Computed values

crystal & symmetry & method & remark & surface energy σ [J m-2] \\
\hline
NaAg3Bi2Ni4V6O24 (011) surface & C2/c & r2SCAN+U & may be polar & 0.9 \\